DFT results

Task: estimate the DFT-PBEsol result for Zr4FeAl2O (P-3m1) (using the Ti4FeAl2O cell parameters).
Answer: electronic DOS in a window of about ±0.2 eV centered on the Fermi energy 0.691 states/eV per atom

Q: What does mBEEF give for TiNiFe2Ir2Al2 (P-4m2) (remark: not the ground state)?
A: The electronic DOS in a window of about ±0.2 eV centered on the Fermi energy is 0.774 states/eV per atom, the spin polarization near EF is -55.80 % and the largest single-site spin moment (m_max) is 2.215 μ_B.

Task: estimate the DFT (r2SCAN) result for Ag3Ru4 (R-3m) ((0001) in-plane biaxial strain of +1%).
Answer: electronic DOS in a window of about ±0.2 eV centered on the Fermi energy 0.952 states/eV per atom, elastic strain energy 3.808 meV/atom and direction-averaged in-plane stress σip (positive for tension) 4.260 GPa

Q: What does DFT (LDA) give for V5Nb3 (P4/mmm)?
A: The electronic DOS in a window of about ±0.2 eV centered on the Fermi energy is 1.624 states/eV per atom.

Q: What does SCAN give for L12 VCo3?
A: The electronic DOS in a window of about ±0.2 eV centered on the Fermi energy is 0.582 states/eV per atom and the mean Fermi velocity ⟨vF⟩ is 3.224 10⁵ m/s.

Q: What does DFT (LDA) give for Mg4IrPtAl2 (P-6m2) (+2% biaxial strain parallel to (0001), zero out-of-plane strain)?
A: The electronic DOS in a window of about ±0.2 eV centered on the Fermi energy is 0.490 states/eV per atom.

Task: estimate the DFT (LDA) result for HfPt2Se5Te (P3m1).
Answer: electronic DOS in a window of about ±0.2 eV centered on the Fermi energy 0.198 states/eV per atom

Task: estimate the r2SCAN+rVV10 result for ScRhGe (P-62m) (+0.8% [11-20] uniaxial strain).
Answer: electronic DOS in a window of about ±0.2 eV centered on the Fermi energy 0.365 states/eV per atom, elastic strain energy 0.653 meV/atom and uniaxial tensile stress (negative in compression) 1.598 GPa

Q: What does DFT (LDA) give for Au4AgSn (C2/m)?
A: The electronic DOS in a window of about ±0.2 eV centered on the Fermi energy is 0.248 states/eV per atom.

Q: What does hybrid DFT (HSE06) give for Fe2RuB3 (R32)?
A: The electronic DOS in a window of about ±0.2 eV centered on the Fermi energy is 0.253 states/eV per atom.

Q: What does optPBE-vdW give for Hf3PAs (Cmcm)?
A: The electronic DOS in a window of about ±0.2 eV centered on the Fermi energy is 0.494 states/eV per atom.

Task: estimate the DFT (LDA) result for PdAuAg2Sn6 (P2) (+0.8% [100] uniaxial strain).
Answer: electronic DOS in a window of about ±0.2 eV centered on the Fermi energy 0.402 states/eV per atom

Task: estimate the DFT (r2SCAN) result for Mo4AuGeC2 (P-6m2).
Answer: electronic DOS in a window of about ±0.2 eV centered on the Fermi energy 0.532 states/eV per atom, G_Hill 76.08 GPa, aggregate Young's modulus Y (VRH) 205.2 GPa, c11 328.5 GPa, c12 141.9 GPa and c13 194.1 GPa

Task: estimate the hybrid DFT (HSE06) result for Hf6CSb (R-3).
Answer: electronic DOS in a window of about ±0.2 eV centered on the Fermi energy 0.305 states/eV per atom

Q: What does DFT-PBEsol give for W (Fd-3m) ((001) in-plane biaxial strain of +1.5%)?
A: The electronic DOS in a window of about ±0.2 eV centered on the Fermi energy is 1.306 states/eV per atom, the elastic strain energy is 3.389 meV/atom and the direction-averaged in-plane stress σip (positive for tension) is 2.580 GPa.

Task: estimate the DFT (r2SCAN) result for Nb2Pd (Fmmm).
Answer: electronic DOS in a window of about ±0.2 eV centered on the Fermi energy 0.688 states/eV per atom, mean Fermi velocity ⟨vF⟩ 5.094 10⁵ m/s, G_Hill 65.93 GPa, aggregate Young's modulus Y (VRH) 177.6 GPa, Voigt-Reuss-Hill Poisson ratio ν_VRH 0.347 and vL (polycrystal) 5.397 km s⁻¹

Q: What does optB88-vdW give for Zr3Ti3Sn2Pb (P-62m)?
A: The electronic DOS in a window of about ±0.2 eV centered on the Fermi energy is 0.681 states/eV per atom.

Task: estimate the LAK result for VW2Si6 (Immm) (at 16 GPa).
Answer: electronic DOS in a window of about ±0.2 eV centered on the Fermi energy 0.258 states/eV per atom

Q: What does DFT (r2SCAN) give for Rh2Al3 (I4/mmm)?
A: The electronic DOS in a window of about ±0.2 eV centered on the Fermi energy is 0.547 states/eV per atom.

Q: What does PBEsol+D3(BJ) give for SrAsF (Cmcm) (using the BaAsF cell parameters) (remark: doubtful: the k-mesh, or the interpolation on it, may be too coarse)?
A: The electronic DOS in a window of about ±0.2 eV centered on the Fermi energy is 0.161 states/eV per atom.

Task: estimate the MS2 result for TiAl3-type Pd3In ((001) in-plane biaxial strain of -3%).
Answer: electronic DOS in a window of about ±0.2 eV centered on the Fermi energy 0.563 states/eV per atom and mean Fermi velocity ⟨vF⟩ 5.294 10⁵ m/s

Q: What does DFT (r2SCAN) give for ordered Ta1.5Nb1.5W (Imm2) (using the Ta3W2Mo3 cell parameters)?
A: The electronic DOS in a window of about ±0.2 eV centered on the Fermi energy is 0.955 states/eV per atom.

Q: What does hybrid DFT (HSE06) give for ordered Zn0.5Cd0.5S0.5Te0.25Se0.25 (P4/mmm)?
A: The electronic DOS in a window of about ±0.2 eV centered on the Fermi energy is 0.096 states/eV per atom.

Task: estimate the DFT (r2SCAN) result for Cu7Cd (Fm-3m) (at 10 GPa).
Answer: electronic DOS in a window of about ±0.2 eV centered on the Fermi energy 0.287 states/eV per atom